Calculated properties

Compound & Symmetry & System & Theory & Result \\
\hline
ZrTc4Ge2 & P42/mnm & - & r2SCAN meta-GGA & bulk modulus B0 228 GPa \\
K2Hg & P63/mmc & (10-11) surface & r2SCAN+rVV10 & E_vac − EF 2.28 eV \\
chalcopyrite As2BeGe & - & - & r2SCAN meta-GGA & bulk modulus B0 77 GPa \\
Fe7Pd3 & P4/nmm & - & r2SCAN meta-GGA & D_calc 9.14 g/cm3; formation energy with respect to competing phases -2 meV atom⁻¹; crystal binding energy relative to isolated atoms 4.58 eV/atom; density of states at the Fermi energy 0.54 per eV per atom \\
OTi3 & P-31c & (11-24)-oriented surface & r2SCAN+rVV10 & surface energy σ 2.46 J m-2 \\
pyroxene-type BiGaO3 & - & (012)-oriented surface & r2SCAN meta-GGA & surface energy σ 0.65 J m-2 \\
Al20Ni11Ru11Te2 & P-4m2 & - & r2SCAN meta-GGA & average volume per atom 13.6 Å³ per atom \\
Ni37Os2O40 & P1 & - & r2SCAN+U & ΔHf -1.15 eV/atom \\
BeTe & F-43m & - & r2SCAN meta-GGA & average volume per atom 22.6 Å³ per atom \\
As2O5Ti & P2_1/c & point defect V_O⁰, O-rich conditions & HSE06 hybrid DFT & E_f 2.91 eV \\
Nb2O6Ta & P4_2/mnm & (102)-oriented surface & DFT (PBEsol) & E_vac − EF 3.99 eV \\
Ta3Au4 & I4/mmm & (001) surface & DFT (PBEsol) & E_vac − EF 4.29 eV \\